Compound  Space group  Functional  Result
CaGe2  P-3m1  HSE06+SOC  undoped Seebeck coefficient (c, 300 K) -17 μV/K; undoped Seebeck coefficient (c, 600 K) -30 μV/K; undoped Seebeck coefficient (c, 900 K) -29 μV/K
CdAl₄As₄Se  R3m  HSE06+SOC  undoped Seebeck coefficient (a, 900 K) -561 μV/K; undoped Seebeck coefficient (c, 900 K) -518 μV/K